| compound | symmetry | case | theory | remark | result |
|---|---|---|---|---|---|
| AlB2-type NbB2 | P6/mmm | - | r²SCAN | not checked against measurements | Fermi surface area summed over both spins 50.7 Å⁻²; mean Fermi velocity 9.25 ×10⁵ m/s; density of states at the Fermi level 0.332 states/(eV atom) |
| Si(100)-(2×1) with one OH and one H coadsorbed on each dimer in a non-alternating arrangement along the row | - | surface O atom (bonded to H, and to B of the adsorbate; donating an H bond to O; 0.7 Å above the adsorbate-free surface's top heavy atom) beside reacted BCl3 (split into BCl2HO (with OH from the slab, with no bond to the surface) and Cl (on Si)), 0.85 nm⁻² coverage | r2SCAN+rVV10 | other products may be lower | bond length O-H 0.99 Å; bond length O-B (to the adsorbate) 1.33 Å; hydrogen-bond length from H to its acceptor (donated to O) 1.70 Å |
| a free-standing (010) film of 4 cation layers cut from polar orthorhombic (Pca21) Hf0.5Zr0.5O2 | - | polar axis c, Hf and Zr in alternate planes, in-plane lattice relaxed, with areas as cut, bare | r2SCAN+rVV10 | not checked against measurements | mean bond length of O bound to 2 cations (at the surface) 1.98 Å; mean Bader charge of O bound to 2 cations (at the surface) -1.22 e; mean bond length of O bound to 4 cations (at the surface) 2.22 Å; mean Bader charge of O bound to 4 cations (at the surface) -1.37 e |
| Al3 Ni5 | Cmmm, #65 | aluminum vacancy (VAl), a < b setting | GGA-PBEsol | the same calculation in r2SCAN missed its lab check on diffusion in compounds; a lower path may exist | migration barrier (along a) 2.42 eV; activation energy of diffusion, formation plus migration (along a, stoichiometric crystal at 300 °C) 3.94 eV |
| clean (111) surface of platinum | - | one impact of a neutral 4 eV Xe atom, target at 0 K, bombarded at 45° to the normal, line of incidence 1.59 and 1.69 Å from two Pt atoms in the top surface plane | r2SCAN molecular dynamics | not checked against measurements; one trajectory, not a mean | number of the slab's bonds left broken 0.00 |
| amorphous InGaZnO4 (cooled at 270 K/ps) | - | In atom (bonded to 4 O at 2.02 to 2.13 Å), defect-free, quenched sample 1 | r²SCAN | such values missed their lab check, which had only other elements; a learned potential made the glass | quadrupole coupling C_Q of ¹¹⁵In -202 MHz; field-gradient asymmetry η 0.64 |
| aqueous conversion of [Hf(C2H5O2)(OH)3(H2O)] (distorted octahedral, singlet, ligand bound by 1 alcohol O and 1 alcohol OH, protonated at coordinated alcohol O) to [Hf(C2H6O2)(OH)4(H2O)] (octahedral, singlet, ligand bound by 1 alcohol OH, protonated at alcohol O and coordinated alcohol O) | - | balanced by liquid water; ligand, in any protonation state: ethylene glycol | PBE0-D3(BJ)/SMD//B3LYP-D4 with no outer waters | not checked against measurements | standard Gibbs energy change at 25 °C 13.0 kJ/mol |
| Co | Fm3̄m, #225 | cobalt vacancy diffusion, path: a nearest-neighbour hop | GGA-PBEsol | the same calculation in RPBE missed its lab check | migration volume (positive if pressure raises the barrier) 1.4 Å³; slope of the migration barrier with tensile biaxial strain in the (111) plane (minimum over orientations) -41 meV/%; slope of the migration barrier with tensile biaxial strain in the (111) plane (maximum over orientations) -19 meV/%; slope of the migration barrier with tensile strain under uniaxial stress along [100] (minimum over orientations) -78 meV/%; slope of the migration barrier with tensile strain under uniaxial stress along [100] (maximum over orientations) 31 meV/% |
| sapphire (Al₂O₃) | - | interstitial cobalt atom (Coᵢ), total spin moment of 2 μB in the +1 charge state and 1 μB in the 0 charge state | r²SCAN | one charge is never the lowest (negative U); such energies were too low in their lab check | vertical photoionization energy (electron release from charge 0) 3.28 eV; vertical emission energy if radiative (hole capture at charge 0) 3.87 eV |
| CrF₄ + F⁺ + 2e⁻ channel in the electron ionization of gas-phase CrF₅ | - | - | B2GP-PLYP-D3(BJ)//ωB97X-D3(BJ) | not checked against measurements | thermochemical threshold energy at 0 K 18.93 eV |
| amorphous HfO2 with 6.7 OH per nm² | - | HfCl4 adsorbed on a full inhibitor layer of ethanethiol (bound by EtSH + OH* → C2H5S* + H2O; 3.3 per nm²), less one molecule per cell,, 1.19 nm² cell | transition-state theory on rev-vdW-DF2//r2SCAN+rVV10 | not checked against measurements; one patch of a glass that a learned potential made; with estimated vibrations | Arrhenius activation energy of molecular desorption (250 °C) 1.65 eV; log10 of the rate constant of molecular desorption in s⁻¹ (150 °C) -1.5; log10 of the rate constant of molecular desorption in s⁻¹ (250 °C) 2.3; log10 of the rate constant of molecular desorption in s⁻¹ (350 °C) 4.8 |
| the gas-phase ion-pair formation e⁻ + SnH3(NHtBu) → SnH3⁻ + NHtBu⁺ (rearranged) + e⁻ | - | - | ωB97M-V//ωB97X-D3(BJ) | not checked against measurements | thermochemical threshold energy at 0 K 5.93 eV |
| OH-covered amorphous SiO₂ (4.1 nm⁻²) | - | etch step (*O)2Si(OH)2 + H2O(g) + H2O(g) → (*O)Si(OH)3 + *OH + H2O(g) (H2O breaking the Si-O back bond, with a second H2O as the proton's relay), Si site with initial Si–O bond lengths of 1.60, 1.63, 1.64 and 1.64 Å, cell area 1.45 nm² | transition-state theory on RPBE//r2SCAN+rVV10 | r2SCAN+rVV10 missed its lab check on barriers; a higher saddle may lie on the way; one patch of a glass that a learned potential made; one site of one small amorphous model; the surface is metastable, as it has a lower form | log10 of the rate constant of crossing the barrier in s⁻¹ (from the adsorbed state, 25 °C) -16.2; log10 of the rate constant of crossing the barrier in s⁻¹ (from the adsorbed state, 250 °C) -5.1; log10 of the rate constant of crossing the barrier in s⁻¹ (from the adsorbed state, 600 °C) 0.7 |
| *CHCHCH → *C₂H₂ + *CH on the Si-terminated (112) facet of tetragonal-phase MoSi₂ | - | - | rev-vdW-DF2 | not checked against measurements; the surface itself rearranges | reaction energy (each species adsorbed separately) -0.21 eV |
| bare (100)-oriented TiN surface | - | ordered monolayer of the thiol C10H5F17S (R-SH → RS* + ½ H2, R = 1H,1H,2H,2H-perfluorodecyl), Γ = 2.8 molecules nm⁻², 1/cell | rev-vdW-DF2 | this kind of calculation missed its lab check; such changes were mostly too negative | change in work function on coating 1.51 eV |
| GaCl₃ on hydroxylated wz-ZnO(0001) with 5.6 nm⁻² bridging OH | - | adsorbed as the whole molecule, 0.92 per square nanometre | r2SCAN+rVV10 | partly dissociated, with a bond stretched by over 18%; the slab has an unscreened polarization field; at best metastable, as a reacted form is lower in r2SCAN+rVV10; a bond of the surface opens | deformation energy of the surface 2.07 eV; deformation energy of the adsorbate 2.24 eV; interaction energy of the deformed adsorbate and surface -7.52 eV; nonlocal dispersion term of the adsorption energy -0.39 eV; zero-point energy change on adsorption 0.03 eV; highest harmonic wavenumber of the adsorbate 574 cm-1 |
| amorphous indium zinc oxide with an atomic In:Zn ratio of 1:2 | - | O atom (bonded to 2 In and 2 Zn; 3.66 Å from the defect) at interstitial H (charge +1; as a hydroxyl; nearest metals Zn at 2.4 Å, Zn at 2.6 Å, Zn at 2.6 Å, Zn at 2.6 Å and Zn at 2.7 Å) | r²SCAN | such values missed their lab check; a learned potential made the glass; the structure isn't a minimum in HSE06 | quadrupole coupling C_Q of ¹⁷O 1.22 MHz; field-gradient asymmetry η 0.37 |
| Ca and Ti co-doped wurtzite AlN (8.33% and 8.33% of cation sites, respectively) | - | zero pressure, one Al₄₀Ca₄Ti₄N₄₈ SQS, single-domain state | r2SCAN+rVV10 | this method missed its lab check | piezoelectric constant d33 8.1 pm/V; piezoelectric constant d31 -3.1 pm/V; piezoelectric constant d15 -3.1 pm/V; piezoelectric constant d33,f of a clamped film (along c) 5.62 pm/V |
| CH₂C(O)O/Ru(101̄5) adsorption system | - | - | r2SCAN+rVV10//rev-vdW-DF2 | the same calculation in rev-vdW-DF2 missed its lab check | formation energy (against CH4(g), H2O(g) and H2(g)) 1.22 eV |
| W | Im-3m | step along [1-10] on the (110) surface, unreconstructed, one layer high, from the vicinal (9 9 -2) surface with terraces 14.2 Å wide | GGA-PBEsol | - | lowering of the step energy by relaxation (per period) 487 meV; number of missing neighbours per period (within 3.28 Å, beyond the terraces') 4; step period 4.46 Å; step height 2.23 Å |
| aqueous cleavage of the Si-H bond of Si(OSiH3)3-H (a cluster model of silicon's native oxide) by F⁻ with NH4⁺ | - | 3 extra explicit H2O, [preassociated etchant] = 1 M, associative mechanism | B3LYP-D4/C-PCM | this method missed its lab check; B3LYP-D4 and ωB97M-V disagree, so the saddle may be misplaced | Gibbs energy rise at 25 °C (between the two points that set ωB97M-V's barrier) 107.9 kJ/mol |
| the gas-phase reaction Zr(NMe2)3(OSiH3) → Zr(NMe2)2(OSiH3) + NMe2 | - | - | a collision-limit estimate on ωB97M(2)//PBE0-D3(BJ) | not checked against measurements | log10 of an upper bound on the high-pressure rate constant in s⁻¹ (200 °C) -21.0; log10 of an upper bound on the high-pressure rate constant in s⁻¹ (300 °C) -13.9; log10 of an upper bound on the high-pressure rate constant in s⁻¹ (400 °C) -8.9 |
| an isolated pair of neutral Kr and Hf atoms | - | lowest electronic state found, classical scattering by the repulsive part of the potential, by centre-of-mass energy | scalar-relativistic PBE0 | not checked against measurements | momentum-transfer cross section (at 100 eV) 5.12 Å²; momentum-transfer cross section (at 300 eV) 3.19 Å²; momentum-transfer cross section (at 1000 eV) 1.76 Å²; momentum-transfer cross section (at 3000 eV) 0.982 Å² |
| neutral Cs atom interacting with a neutral Ta atom in vacuum | - | lowest unrestricted SCF solution located | scalar-relativistic CCSD(T) | unlike r2SCAN's | net number of unpaired spins (1.3 Å apart) 0.00; net number of unpaired spins (2.4 Å apart) 4 |